Computed values

According to HSE06 (partly with r2SCAN force constants) + T-matrix and Boltzmann transport, La on Ga's site in β-Ga2O3 (space group C2/m) (octahedral Ga site, neutral, 1e20 defects/cm³) (remark: the same calculation in r2SCAN missed its lab check; the longest shear waves are probably too slow) has an average rate of phonon scattering by defects at 1 THz from bond-stiffness changes alone of 0.82 ns⁻¹. At the PBEsol (partly with r2SCAN force constants) + T-matrix and Boltzmann transport level, Fe on C's site in 3C-SiC (space group F-43m) (neutral, Fe relaxed off the site, like an interstitial beside a vacancy, 1e20 defects/cm³) (remark: the same calculation in r2SCAN missed its lab check; from a small supercell, whose images affect the defect strongly; rough, as a distortion around the defect is nearly unstable) shows an average rate of phonon scattering by defects at 2 THz from bond-stiffness changes alone of 2.5 ns⁻¹, an average rate of phonon scattering by defects at 3 THz from bond-stiffness changes alone of 96 ns⁻¹, an average rate of phonon scattering by defects at 4 THz from bond-stiffness changes alone of 98 ns⁻¹, an average rate of phonon scattering by defects at 6 THz from bond-stiffness changes alone of 44 ns⁻¹, an average rate of phonon scattering by defects at 8 THz from bond-stiffness changes alone of 130 ns⁻¹ and an average rate of phonon scattering by defects at 12 THz from bond-stiffness changes alone of 150 ns⁻¹. At the HSE06 (partly with r2SCAN force constants) + T-matrix and Boltzmann transport level, Sn_Al in alpha-Al2O3 (space group R-3c) (charge -1, defect conc. 1E20 cm-3, w/o free-carrier scattering) (remark: the same calculation in r2SCAN missed its lab check on dopants that give free carriers; the defect's scattering is probably a little low) shows an average rate of phonon scattering by defects at 2 THz from bond-stiffness changes alone of 0.87 ns⁻¹, an average rate of phonon scattering by defects at 3 THz from bond-stiffness changes alone of 4.2 ns⁻¹, an average rate of phonon scattering by defects at 4 THz from bond-stiffness changes alone of 14 ns⁻¹, an average rate of phonon scattering by defects at 6 THz from bond-stiffness changes alone of 150 ns⁻¹, an average rate of phonon scattering by defects at 8 THz from bond-stiffness changes alone of 170 ns⁻¹ and an average rate of phonon scattering by defects at 12 THz from bond-stiffness changes alone of 230 ns⁻¹. At the PBEsol (partly with r2SCAN force constants) + T-matrix and Boltzmann transport level, Li_i in bixbyite In2O3 (charge +1, defect conc. 1E20 cm-3, w/o free-carrier scattering) (remark: the same calculation in r2SCAN missed its lab check on dopants that give free carriers; the defect's scattering is probably a little low) shows an average rate of phonon scattering by defects at 0.5 THz from bond-stiffness changes alone of 0.0098 ns⁻¹, an average rate of phonon scattering by defects at 1 THz from bond-stiffness changes alone of 0.17 ns⁻¹, an average rate of phonon scattering by defects at 1.5 THz from bond-stiffness changes alone of 1.0 ns⁻¹, an average rate of phonon scattering by defects at 2 THz from bond-stiffness changes alone of 4.0 ns⁻¹, an average rate of phonon scattering by defects at 3 THz from bond-stiffness changes alone of 47 ns⁻¹ and an average rate of phonon scattering by defects at 4 THz from bond-stiffness changes alone of 46 ns⁻¹. At the PBEsol (partly with r2SCAN force constants) + T-matrix and Boltzmann transport level, Ge_P in InP (charge -1, defect conc. 1E20 cm-3, w/o free-carrier scattering) (remark: the same calculation in r2SCAN missed its lab check on dopants that give free carriers; the defect's scattering is probably a little low) shows an average rate of phonon scattering by defects at 0.5 THz from bond-stiffness changes alone of 0.011 ns⁻¹, an average rate of phonon scattering by defects at 1 THz from bond-stiffness changes alone of 0.30 ns⁻¹, an average rate of phonon scattering by defects at 1.5 THz from bond-stiffness changes alone of 12 ns⁻¹, an average rate of phonon scattering by defects at 2 THz from bond-stiffness changes alone of 32 ns⁻¹ and an average rate of phonon scattering by defects at 3 THz from bond-stiffness changes alone of 1.2 ns⁻¹. At the PBEsol (partly with r2SCAN force constants) + T-matrix and Boltzmann transport level, Ca_Ga in GaAs (charge -1, defect conc. 1E20 cm-3, w/o free-carrier scattering) (remark: the same calculation in r2SCAN missed its lab check on dopants that give free carriers; the defect's scattering is probably a little low; from a small supercell, whose images affect the defect strongly) shows an average rate of phonon scattering by defects at 0.5 THz from bond-stiffness changes alone of 0.41 ns⁻¹, an average rate of phonon scattering by defects at 1 THz from bond-stiffness changes alone of 200 ns⁻¹, an average rate of phonon scattering by defects at 1.5 THz from bond-stiffness changes alone of 55 ns⁻¹, an average rate of phonon scattering by defects at 2 THz from bond-stiffness changes alone of 85 ns⁻¹, an average rate of phonon scattering by defects at 3 THz from bond-stiffness changes alone of 55 ns⁻¹ and an average rate of phonon scattering by defects at 4 THz from bond-stiffness changes alone of 6.6 ns⁻¹. According to HSE06 (partly with r2SCAN force constants) + T-matrix and Boltzmann transport, Si_Al in AlSb (charge +1, defect conc. 1E20 cm-3, w/o free-carrier scattering) (remark: the same calculation in r2SCAN missed its lab check on dopants that give free carriers; the defect's scattering is probably a little low) has an average rate of phonon scattering by defects at 0.5 THz from bond-stiffness changes alone of 0.0043 ns⁻¹, an average rate of phonon scattering by defects at 1 THz from bond-stiffness changes alone of 0.097 ns⁻¹, an average rate of phonon scattering by defects at 1.5 THz from bond-stiffness changes alone of 1.5 ns⁻¹, an average rate of phonon scattering by defects at 2 THz from bond-stiffness changes alone of 11 ns⁻¹ and an average rate of phonon scattering by defects at 3 THz from bond-stiffness changes alone of 18 ns⁻¹. At the HSE06 (partly with r2SCAN force constants) + T-matrix and Boltzmann transport level, Cd on Ge's site in diamond-cubic Ge (space group Fd-3m) (charge -2, no free-carrier scattering, 1e20 defects/cm³) (remark: the same calculation in r2SCAN missed its lab check on dopants that give free carriers) shows an average rate of phonon scattering by defects at 0.5 THz from bond-stiffness changes alone of 0.048 ns⁻¹, an average rate of phonon scattering by defects at 1 THz from bond-stiffness changes alone of 0.92 ns⁻¹, an average rate of phonon scattering by defects at 1.5 THz from bond-stiffness changes alone of 10 ns⁻¹, an average rate of phonon scattering by defects at 2 THz from bond-stiffness changes alone of 140 ns⁻¹, an average rate of phonon scattering by defects at 3 THz from bond-stiffness changes alone of 59 ns⁻¹ and an average rate of phonon scattering by defects at 4 THz from bond-stiffness changes alone of 12 ns⁻¹. According to r2SCAN + T-matrix and Boltzmann transport, Mg_i in beta-Si3N4 (charge +2, defect conc. 1E20 cm-3, w/o free-carrier scattering) (remark: this method missed its lab check on dopants that give free carriers; the defect's scattering is probably a little low; this method makes the pure crystal's conductivity far too high; rough, as an atom is too loosely held to be harmonic) has an average rate of phonon scattering by defects at 2 THz from bond-stiffness changes alone of 0.49 ns⁻¹, an average rate of phonon scattering by defects at 3 THz from bond-stiffness changes alone of 5.6 ns⁻¹, an average rate of phonon scattering by defects at 4 THz from bond-stiffness changes alone of 5.4 ns⁻¹, an average rate of phonon scattering by defects at 6 THz from bond-stiffness changes alone of 14 ns⁻¹, an average rate of phonon scattering by defects at 8 THz from bond-stiffness changes alone of 37 ns⁻¹ and an average rate of phonon scattering by defects at 12 THz from bond-stiffness changes alone of 50 ns⁻¹. According to PBEsol (partly with r2SCAN force constants) + T-matrix and Boltzmann transport, B_As in AlAs (charge -2, defect conc. 1E20 cm-3, w/o free-carrier scattering) (remark: the same calculation in r2SCAN missed its lab check on dopants that give free carriers; the defect's scattering is probably a little low) has an average rate of phonon scattering by defects at 0.5 THz from bond-stiffness changes alone of 0.0061 ns⁻¹, an average rate of phonon scattering by defects at 1 THz from bond-stiffness changes alone of 0.13 ns⁻¹, an average rate of phonon scattering by defects at 1.5 THz from bond-stiffness changes alone of 0.62 ns⁻¹, an average rate of phonon scattering by defects at 2 THz from bond-stiffness changes alone of 3.1 ns⁻¹, an average rate of phonon scattering by defects at 3 THz from bond-stiffness changes alone of 39 ns⁻¹ and an average rate of phonon scattering by defects at 4 THz from bond-stiffness changes alone of 33 ns⁻¹. According to HSE06 (partly with r2SCAN force constants) + T-matrix and Boltzmann transport, Si_In in GaInZnO4 (space group R3m) (ordered approximant, net defect charge +1 e, 1×10²⁶ defects/m³, e-ph scattering omitted) (remark: the same calculation in r2SCAN missed its lab check on dopants that give free carriers; the defect's scattering is probably a little low; the real, disordered material conducts heat much less well) has an average rate of phonon scattering by defects at 0.5 THz from bond-stiffness changes alone of 0.0051 ns⁻¹, an average rate of phonon scattering by defects at 1 THz from bond-stiffness changes alone of 0.085 ns⁻¹, an average rate of phonon scattering by defects at 1.5 THz from bond-stiffness changes alone of 0.49 ns⁻¹, an average rate of phonon scattering by defects at 2 THz from bond-stiffness changes alone of 1.6 ns⁻¹, an average rate of phonon scattering by defects at 3 THz from bond-stiffness changes alone of 49 ns⁻¹ and an average rate of phonon scattering by defects at 4 THz from bond-stiffness changes alone of 60 ns⁻¹. According to r2SCAN + T-matrix and Boltzmann transport, La_Ga in GaN (neutral, defect concentration 1 × 10²⁰ cm⁻³) (remark: this method missed its lab check) has an average rate of phonon scattering by defects at 1 THz from bond-stiffness changes alone of 0.29 ns⁻¹, an average rate of phonon scattering by defects at 1.5 THz from bond-stiffness changes alone of 1.7 ns⁻¹, an average rate of phonon scattering by defects at 2 THz from bond-stiffness changes alone of 7.5 ns⁻¹, an average rate of phonon scattering by defects at 3 THz from bond-stiffness changes alone of 140 ns⁻¹, an average rate of phonon scattering by defects at 4 THz from bond-stiffness changes alone of 86 ns⁻¹ and an average rate of phonon scattering by defects at 6 THz from bond-stiffness changes alone of 36 ns⁻¹. At the HSE06 (partly with r2SCAN force constants) + T-matrix and Boltzmann transport level, Hf_Ge in argutite (GeO2) (neutral, defect concentration 1 × 10²⁰ cm⁻³) (remark: the same calculation in r2SCAN missed its lab check) shows an average rate of phonon scattering by defects at 1.5 THz from bond-stiffness changes alone of 0.22 ns⁻¹, an average rate of phonon scattering by defects at 2 THz from bond-stiffness changes alone of 0.77 ns⁻¹, an average rate of phonon scattering by defects at 3 THz from bond-stiffness changes alone of 97 ns⁻¹, an average rate of phonon scattering by defects at 4 THz from bond-stiffness changes alone of 30 ns⁻¹, an average rate of phonon scattering by defects at 6 THz from bond-stiffness changes alone of 51 ns⁻¹ and an average rate of phonon scattering by defects at 8 THz from bond-stiffness changes alone of 56 ns⁻¹. According to r2SCAN + T-matrix and Boltzmann transport, Al_Zn in ZnO (charge +1, defect conc. 1E20 cm-3, w/o free-carrier scattering) (remark: this method missed its lab check on dopants that give free carriers; the defect's scattering is probably a little low; the longest shear waves are probably too slow) has an average rate of phonon scattering by defects at 0.5 THz from bond-stiffness changes alone of 0.021 ns⁻¹ and an average rate of phonon scattering by defects at 1 THz from bond-stiffness changes alone of 0.26 ns⁻¹. According to HSE06 (partly with r2SCAN force constants) + T-matrix and Boltzmann transport, N_i in zinc blende BP (space group F-43m) (charge +1, defect conc. 1E20 cm-3, w/o free-carrier scattering) (remark: the same calculation in r2SCAN missed its lab check on dopants that give free carriers; from a small supercell, whose images affect the defect strongly) has an average rate of phonon scattering by defects at 1.5 THz from bond-stiffness changes alone of 0.13 ns⁻¹, an average rate of phonon scattering by defects at 2 THz from bond-stiffness changes alone of 0.43 ns⁻¹, an average rate of phonon scattering by defects at 3 THz from bond-stiffness changes alone of 2.8 ns⁻¹, an average rate of phonon scattering by defects at 4 THz from bond-stiffness changes alone of 13 ns⁻¹, an average rate of phonon scattering by defects at 6 THz from bond-stiffness changes alone of 120 ns⁻¹ and an average rate of phonon scattering by defects at 8 THz from bond-stiffness changes alone of 92 ns⁻¹. At the PBEsol (partly with r2SCAN force constants) + T-matrix and Boltzmann transport level, Sb_Ge in zinc blende Ge0.5Si0.5 (space group F-43m) (ordered approximant, net defect charge +1 e, 1×10²⁶ defects/m³, e-ph scattering omitted) (remark: the same calculation in r2SCAN missed its lab check on dopants that give free carriers; the real, disordered material conducts heat much less well) shows an average rate of phonon scattering by defects at 0.5 THz from bond-stiffness changes alone of 0.00041 ns⁻¹, an average rate of phonon scattering by defects at 1 THz from bond-stiffness changes alone of 0.0077 ns⁻¹, an average rate of phonon scattering by defects at 1.5 THz from bond-stiffness changes alone of 0.057 ns⁻¹, an average rate of phonon scattering by defects at 2 THz from bond-stiffness changes alone of 0.45 ns⁻¹, an average rate of phonon scattering by defects at 3 THz from bond-stiffness changes alone of 9.0 ns⁻¹ and an average rate of phonon scattering by defects at 4 THz from bond-stiffness changes alone of 3.9 ns⁻¹.